Computed values

Formula & Functional & Remark & Formation energy [eV/atom] \\
\hline
amorphous Si18S82 & r²SCAN+D3 & a learned potential made the glass & -0.312 \\
amorphous Si58Y42 oxynitride with 37% N & DFT (r2SCAN) & a learned potential made the glass & -2.566 \\
Si$_{14.5}$Ta$_{13.2}$La$_{5.3}$O$_{61}$N$_{6}$ glass & DFT (r2SCAN) & a learned potential made the glass & -2.852 \\
amorphous Si14Ga5Te72.1Se8.9 & r²SCAN+D3 & a learned potential made the glass & -0.031 \\
amorphous Si66Mg34 oxynitride with 8% N & DFT (r2SCAN) & a learned potential made the glass & -2.741 \\
Si$_{19}$La$_{15.3}$Al$_{3}$O$_{57}$N$_{5.6}$ glass & DFT (r2SCAN) & a learned potential made the glass & -3.106 \\
GaAsTeSe glass (atomic ratio Ga:As:Te:Se = 15:5:69.6:10.4) & r²SCAN+D3 & a learned potential made the glass & -0.077 \\
Al$_{18.5}$Si$_{9.2}$Ta$_{5.3}$Ti$_{2.5}$O$_{64.5}$ glass & DFT (r2SCAN) & a learned potential made the glass & -3.024 \\
amorphous Si60Sr40 oxynitride with 28% N & DFT (r2SCAN) & a learned potential made the glass & -2.542 \\
Al$_{16.9}$Si$_{11.7}$Sc$_{6}$La$_{3}$O$_{62.3}$ glass & DFT (r2SCAN) & a learned potential made the glass & -3.188 \\
Si$_{23.2}$Al$_{10}$La$_{6.8}$O$_{36.6}$N$_{23.4}$ glass & DFT (r2SCAN) & a learned potential made the glass & -2.335 \\
amorphous As33Ge9Si9S39.7Se9.3 & r²SCAN+D3 & a learned potential made the glass & -0.202 \\
Si$_{24.7}$Ta$_{7.4}$O$_{67.9}$ glass & DFT (r2SCAN) & a learned potential made the glass & -2.916 \\
Si$_{17.2}$Al$_{11}$La$_{8.4}$O$_{63.4}$ glass & DFT (r2SCAN) & a learned potential made the glass & -3.185 \\
Si$_{20.3}$Al$_{13.5}$Ti$_{1.8}$O$_{64.4}$ glass & DFT (r2SCAN) & a learned potential made the glass & -2.977 \\
Si$_{27.5}$Ta$_{6}$O$_{59.1}$N$_{7.3}$ glass & DFT (r2SCAN) & a learned potential made the glass & -2.659 \\
Al$_{18.4}$Y$_{16}$Si$_{4.7}$O$_{60.9}$ glass & DFT (r2SCAN) & a learned potential made the glass & -3.385 \\
GeAsTe glass (atomic ratio Ge:As:Te = 13:38:49) & r²SCAN+D3 & a learned potential made the glass & 0.088 \\
amorphous Si32La28Al24Mg16 oxide & DFT (r2SCAN) & a learned potential made the glass & -3.228 \\
amorphous Al71La24Si5 oxide & DFT (r2SCAN) & a learned potential made the glass & -3.284 \\
GaGeTeS glass (atomic ratio Ga:Ge:Te:S = 13:24:25.2:37.8) & r²SCAN+D3 & a learned potential made the glass & -0.269 \\
Si$_{16.9}$Al$_{14.8}$Y$_{9.5}$O$_{35.9}$N$_{22.9}$ glass & DFT (r2SCAN) & a learned potential made the glass & -2.425 \\
a-Si–Al–O–N (34.3 at.% Si, 3.4 at.% Al, 39.9 at.% O and 22.4 at.% N) & DFT (r2SCAN) & a learned potential made the glass & -2.142 \\
non-crystalline Si$_{6}$Sb$_{10}$S$_{84}$ (at.%) & r²SCAN+D3 & a learned potential made the glass & -0.104 \\
amorphous Si74Al26 oxynitride with 35% N & DFT (r2SCAN) & a learned potential made the glass & -2.213 \\
Si$_{21.7}$La$_{8.2}$Al$_{5.7}$O$_{64.3}$ glass & DFT (r2SCAN) & a learned potential made the glass & -3.149 \\
amorphous Si49Y37La14 oxide & DFT (r2SCAN) & a learned potential made the glass & -3.382 \\
AsSe glass (atomic ratio As:Se = 48:52) & r²SCAN+D3 & a learned potential made the glass & -0.014 \\
Sr$_{18.7}$Si$_{16.5}$Al$_{9.4}$O$_{34.9}$N$_{20.5}$ glass & DFT (r2SCAN) & a learned potential made the glass & -2.402 \\
GeSe glass (atomic ratio Ge:Se = 23:77) & r²SCAN+D3 & a learned potential made the glass & -0.117 \\
amorphous Si76Al24 oxynitride with 32% N & DFT (r2SCAN) & a learned potential made the glass & -2.268 \\
amorphous Ge25Te49.5Se25.5 & r²SCAN+D3 & a learned potential made the glass & -0.022 \\